Computed values

According to DD-PBE0, N on O's site in amorphous In-Zn oxide (In:Zn = 1:1) (at an O site originally bonded to Zn at 1.96 Å, In at 2.09 Å, In at 2.14 Å, Zn at 2.22 Å, Fermi level at the conduction band minimum, against ½N2 and ½O2) (remark: a learned potential made the glass; not checked against measurements, and a related check on crystals missed; one site in one model) has an E_f (q = -1) of 4.11 eV. At the r2SCAN+rVV10//rev-vdW-DF2 level, MoO(NH2)Cl/β-Mo2N(001) (mixed Mo/N termination) (remark: the same calculation in rev-vdW-DF2 missed its lab check) shows a formation energy with Mo(s), HCl(g), NH3(g), H2O(g) and H2(g) as reference species of -3.88 eV. According to HSE06 (relaxed in HSE06), two H trapped at one O vacancy in amorphous In–Ga–Zn–O with an In:Ga:Zn cation ratio of 1:1:4 (averaged across sites, E_F at the CBM, relative to half the O2 and half the H2 energies) (remark: a learned potential made the glass; not checked against measurements) has an E_f (q = +2) of 2.86 eV and an E_f (q = 0) of 3.63 eV. At the optB88-vdW//rev-vdW-DF2 level, CHNC(CH3)NC_ads on iridium (111) (remark: the same calculation in rev-vdW-DF2 missed its lab check) shows a formation energy relative to CH4(g), NH3(g) and H2(g) of 4.34 eV. According to RPBE//rev-vdW-DF2, CCHCHCCCO_ads on rhodium (211) (remark: the same calculation in rev-vdW-DF2 missed its lab check) has a formation energy relative to CH4(g), H2O(g) and H2(g) of 9.28 eV. At the optB88-vdW//rev-vdW-DF2 level, atomic H adsorbed on Al-terminated θ-CuAl2(001) precovered with 10.9 O per nm² (cell cross-section 1.46 nm^2) (remark: the same calculation in rev-vdW-DF2 missed its lab check on clean surfaces; the surface itself rearranges; the layer has a lower arrangement that the search missed; may include a further rebuilding of the surface) shows a formation energy referenced to gas-phase H2 of -0.30 eV and an adsorption energy relative to that on the clean surface (positive = destabilized) of -0.16 eV. At the RPBE//rev-vdW-DF2 level, SiHI2(ads) on Si-terminated t-MoSi2(112) (Mo precoverage = 19.4 nm⁻²) (cell cross-section 1.24 nm^2) (remark: the same calculation in rev-vdW-DF2 missed its lab check on clean surfaces; an adsorbed state may be short-lived) shows a formation energy relative to HI(g), SiH4(g) and H2(g) of -3.66 eV. At the r²SCAN level, nitrogen incorporated in place of oxygen in a low-density amorphous InGaZnO4 network (mass density 5.53 g/cm³) (O site, original bond lengths Ga–O 1.90 Å, Zn–O 2.02 and 2.12 Å, In–O 2.11 Å, E_F at the CBM, referenced to ½N2 and ½O2) (remark: a learned potential made the glass; not checked against measurements, and a related check on crystals missed; one site in one model) shows an E_f (q = +1) of 5.34 eV and an E_f (q = -1) of 3.83 eV. According to RPBE//rev-vdW-DF2, CH on the (0001) surface of ruthenium precovered with 5.9 nitrogen atoms per nm² (cell cross-section 1.02 nm^2) (remark: the same calculation in rev-vdW-DF2 missed its lab check on clean surfaces) has a formation energy relative to CH4(g) and H2(g) of 1.39 eV and an adsorption energy relative to that on the clean surface (positive = destabilized) of 0.53 eV. At the r2SCAN+rVV10//rev-vdW-DF2 level, Mo(CH3) adsorbed on Mo(321) (remark: the same calculation in rev-vdW-DF2 missed its lab check; some starts fell apart, so it may be short-lived) shows a formation energy relative to Mo(s), CH4(g) and H2(g) of 0.26 eV. At the HSE06 level, a-Al2O3/a-In3GaZn2O8 interface with a nearby oxygen vacancy (0.1 Å from interface 1 in a-In3GaZn2O8, coordinated by 1 Al, 1 Ga and 1 In, E_F at the a-In3GaZn2O8 VBM, chemical potential referenced to O2 molecules) (remark: one site in one model; not checked against measurements) shows an E_f (q = +1) of 1.60 eV and an E_f (q = 0) of 4.05 eV. At the RPBE//rev-vdW-DF2 level, adsorbed Al(CH3)F on Al-terminated RuAl(100) (remark: the same calculation in rev-vdW-DF2 missed its lab check) shows an E_form using solid Al and CH4, HF and H2 gases as references of -1.08 eV. According to HSE06, H_i at the SiO2/GaN interface for both polarities of GaN (0.1 Å into the amorphous SiO2 from interface 2, the N face, (000-1), of GaN against SiO2, bonded to 1 N at charge +1, bonded to 1 Si at charge -1, Fermi level at the VBM of GaN, against H2 molecules) (remark: one site in one model; the H stays a proton, with its electrons on the stack's own atoms; not checked against measurements) has an E_f (q = 0) of 1.35 eV. At the optB88-vdW//rev-vdW-DF2 level, CH_ads on cobalt (0001) (remark: the same calculation in rev-vdW-DF2 missed its lab check) shows a formation energy relative to CH4(g) and H2(g) of 1.05 eV. According to HSE06, the chlorine-on-oxygen substitutional defect in amorphous indium-gallium-zinc oxide (In:Ga:Zn molar ratio of 3:2:1) (Fermi level at the conduction band edge, reference states ½Cl2 and ½O2, oxygen site with original nearest neighbors Ga (1.97 Å) and In (2.12, 2.19, 2.22 Å)) (remark: a learned potential made the glass; not checked against measurements; one site in one model) has an E_f (q = +1) of 2.08 eV and an E_f (q = -1) of 4.39 eV. According to RPBE//rev-vdW-DF2, CHCHCCHCHO_ads on copper (111) (remark: the same calculation in rev-vdW-DF2 missed its lab check) has a formation energy relative to CH4(g), H2O(g) and H2(g) of 9.31 eV. At the HSE06 (relaxed in HSE06) level, F-doped amorphous In-Zn-O (one F_O, In:Zn = 2:1) (O site, host d(O–In) = 2.07, 2.15, 2.23, 2.52 Å, E_F = E_CBM, μ = ½E(F2) and ½E(O2)) (remark: a learned potential made the glass; not checked against measurements; one site in one model) shows an E_f (q = +1) of -1.51 eV. At the HSE06 level, an O vacancy near the interface of amorphous HfO2 on amorphous SiO2 (3.1 Å into the amorphous SiO2 from interface 1, at a site bonded to 2 Si, Fermi level at the VBM of amorphous HfO2, against O2 molecules) (remark: one site in one model; not checked against measurements) shows an E_f (q = +2) of 0.48 eV, an E_f (q = +1) of 3.69 eV, an E_f (q = 0) of 6.01 eV, an E_f (q = -1) of 11.01 eV and an E_f (q = -2) of 16.51 eV. At the RPBE//rev-vdW-DF2 level, SiH* on NiSi(010) (Ni/Si termination, cell with b < a < c) (remark: the same calculation in rev-vdW-DF2 missed its lab check) shows a formation energy relative to SiH4(g) and H2(g) of -0.57 eV. At the HSE06 (relaxed in HSE06) level, the nitrogen-on-oxygen substitutional defect in amorphous indium-gallium-zinc oxide (In:Ga:Zn molar ratio of 1:1:2) (Fermi level at the conduction band edge, reference states ½N2 and ½O2, oxygen site with original nearest neighbors Ga (1.88 Å) and Zn (2.02, 2.07, 2.08 Å)) (remark: a learned potential made the glass; not checked against measurements, and a related check on crystals missed; one site in one model; may include the glass's own relaxation; includes a lasting rearrangement of the glass) shows an E_f (q = -1) of 3.04 eV. According to HSE06, a Si monovacancy near the interface between Si3N4 and Si(001) (in Si, d = 5.5 Å from interface 2, site CN = 4 (Si), E_F − E_V(Si) = 0, referenced to Si) (remark: one site in one model; not checked against measurements) has an E_f (q = 0) of 2.62 eV, an E_f (q = -1) of 3.70 eV and an E_f (q = -2) of 5.00 eV. According to RPBE//rev-vdW-DF2, Me-amd adsorbed on Sc/Si-terminated ScSi(010) (axes c < a < b) (Me-amd: N,N'-dimethylacetamidinate) (remark: the same calculation in rev-vdW-DF2 missed its lab check; the program warned about an electronic state) has a formation energy relative to CH4(g), NH3(g) and H2(g) of 3.73 eV. According to r²SCAN, a single H2O inserted into amorphous In-Ga-Zn oxide (4:1:1 cation ratio) as an intact molecule or an OH pair (at a site beside a void where it rests at charge 0 as two hydroxyls, with O bonded to In at 2.25 Å, In at 2.28 Å, In at 2.46 Å, and O bonded to In at 2.30 Å, In at 2.36 Å, In at 2.43 Å, In at 2.55 Å, Fermi level at the conduction band minimum, against water vapour) (remark: a learned potential made the glass; not checked against measurements, and a related check on crystals missed; without dispersion; one site in one model) has an E_f (q = 0) of -1.50 eV. At the rev-vdW-DF2 level, cyclo[C(CCH2)CCHCHCH] adsorbed on the mixed Ru/Si-terminated (110) surface of CsCl-type RuSi (remark: this method missed its lab check) shows a formation energy relative to CH4(g) and H2(g) of 7.74 eV. At the optB88-vdW//rev-vdW-DF2 level, Mo(CH3NCH2)(N(CH3)2) adsorbate on the Si-terminated (110) surface of Mo5Si3 (remark: the same calculation in rev-vdW-DF2 missed its lab check) shows an E_form using solid Mo and CH4, NH3 and H2 gases as references of 2.70 eV. According to RPBE//rev-vdW-DF2, Ti(N(CH3)2)2(NH2)Cp adsorbed on N/Ti-terminated TiN(100) (remark: the same calculation in rev-vdW-DF2 missed its lab check; some starts fell apart, so it may be short-lived) has an E_form using solid Ti and CH4, NH3 and H2 gases as references of 10.07 eV. According to r2SCAN+rVV10//rev-vdW-DF2, cyclo[CCHCHCHCH] adsorbed on Si-terminated C54-TiSi2(111) precovered with 8.8 Si per nm² (1.36 nm² cell) (remark: the same calculation in rev-vdW-DF2 missed its lab check on clean surfaces) has a formation energy relative to CH4(g) and H2(g) of 6.65 eV. At the RPBE//rev-vdW-DF2 level, Al(C2H5)Cl on Al/Ir-terminated IrAl(110) (remark: the same calculation in rev-vdW-DF2 missed its lab check) shows an E_form using solid Al and CH4, HCl and H2 gases as references of -0.75 eV. At the r²SCAN level, self-trapped holes (a peroxide at charge +2) in amorphous In-Ga-Zn oxide (In:Ga:Zn = 2:1:1) (on atoms within a few Å of an O site at the top of the valence band, originally bonded to Ga at 1.94 Å, Zn at 1.95 Å, In at 2.06 Å, Fermi level at the conduction band minimum, against the perfect film) (remark: a learned potential made the glass; not checked against measurements, and a related check on crystals missed; one site in one model) shows an E_f (q = +2) of 2.37 eV. At the r²SCAN level, an O vacancy near the interface of SiO2 on 4H-SiC(1-100) (1.2 Å into the amorphous SiO2 from interface 2, at a site bonded to 2 Si, Fermi level at the VBM of 4H-SiC, against O2 molecules) (remark: one site in one model; not checked against measurements) shows an E_f (q = +2) of 6.48 eV, an E_f (q = +1) of 6.19 eV and an E_f (q = 0) of 5.96 eV. At the optB88-vdW//rev-vdW-DF2 level, adsorbed Al(C2H5)3F on Al-terminated Al3Ti(110) (remark: the same calculation in rev-vdW-DF2 missed its lab check) shows an E_form using solid Al and CH4, HF and H2 gases as references of 1.07 eV. According to HSE06 (relaxed in HSE06), an O vacancy holding one H in amorphous In-Ga oxide (In:Ga = 1:5) (mean over sites, Fermi level at the conduction band minimum, against ½O2 and ½H2) (remark: a learned potential made the glass; not checked against measurements) has an E_f (q = +1) of 3.84 eV.